DFT results

r2SCAN gives an O atom (bonded to 2 Ga and 1 Zn; 2.71 Å from the defect) at an O vacancy (charge 0; the missing O was bonded to 1 Ga and 3 Zn; nearest metals Ga at 1.5 Å, Zn at 1.5 Å, Zn at 2.6 Å, Zn at 2.7 Å and Ga at 3.6 Å) in InGaZnO<sub>4</sub> with an amorphous structure (remark: such values missed their lab check; a learned potential made the glass) a ¹⁷O C_Q of 5.76 MHz and a η (EFG) of 0.28.
RPBE//r²SCAN+rVV10 gives the etch step *Hf + *OH + HF(g) + HF(g) → *Hf-F + HF(g) + H2O(g) (HF turning OH into H2O, with a second HF as the proton's relay) on aminated monoclinic HfO2(001), with 3.8 bridging NH2 and 3.8 bridging OH per nm² (1.06 nm² cell) (remark: not checked against measurements; no saddle was found; other bonds change too; the surface is metastable, as it has a lower form) an overall activation energy with desorption included, taken as the largest climb from any state to a later one of 0.66 eV.
optB88-vdW//rev-vdW-DF2 predicts that the elementary step CH<sub>3</sub>C(CH<sub>2</sub>)CHC(CH<sub>3</sub>)CH<sub>2</sub>O* + * → CH<sub>3</sub>C(CH)CHC(CH<sub>3</sub>)CH<sub>2</sub>O* + H* on Ru(0001) (remark: not checked against measurements) has a ΔE<sub>rxn</sub> (species adsorbed separately) of -0.47 eV.
ωB97M-V//ωB97X-D3(BJ) gives the gas-phase dissociation GeH3I⁺ → GeH2I + H⁺ (remark: not checked against measurements) an energy of dissociation at 0 K of 7.63 eV.
transition-state theory on r²SCAN+rVV10 (no better than guessing on published processes) gives the initial uptake of tetrakis(dimethylamido)hafnium after the inhibitor aniline (100 Pa; a full layer wherever it stays) on adsorbate-free W(110) paired with AlN(0001) bearing one NH<sub>2</sub> or NH<sub>3</sub> on each surface Al atom in a 3:1 ratio (precursor at 10 Pa) (remark: this method missed its lab check on sticking probabilities; first steps on ideal surfaces, not a film's selectivity; this approach missed its lab check on selectivity; uptake on W(110) is rough) a lg of the substrate-to-substrate uptake rate ratio, W(110) divided by AlN, T = 150 °C of 4.4, a lg of the substrate-to-substrate uptake rate ratio, W(110) divided by AlN, T = 250 °C of 3.1 and a lg of the substrate-to-substrate uptake rate ratio, W(110) divided by AlN, T = 350 °C of 2.2.
optB88-vdW//r²SCAN+rVV10 gives HfCl4 adsorbed on a full inhibitor layer of ethanol (bound by EtOH → C2H5O* + ½ H2; 6.7 per nm²), less one molecule per cell, on clean (110) surface of tungsten (1.48 nm² cell) (remark: not checked against measurements; it binds more strongly between the inhibitors; the reference layer relaxed to a lower form) a molecular ΔE<sub>ads</sub> (negative for binding) of -0.50 eV.
r2SCAN predicts that w-GaN:B with B at 4.17% of cation sites ((0001) film at -1% biaxial strain, one quasi-random Ga46B2N48 cell) (remark: the same calculation in r2SCAN+rVV10 missed its lab check) has an ε<sub>∞</sub>,⊥ of 5.29 and an ion-clamped dielectric constant parallel to c of 5.55.
PBEsol gives a Re substitutional (Re<sub>Mo</sub>) in bcc Mo (remark: this method missed its lab check) a relaxation volume of -0.8 Å3, a rate of change of formation energy with (110) in-plane biaxial tensile strain of 15 meV/% and a strain derivative of the defect formation energy under uniaxial tension along [100] of 7 meV/%.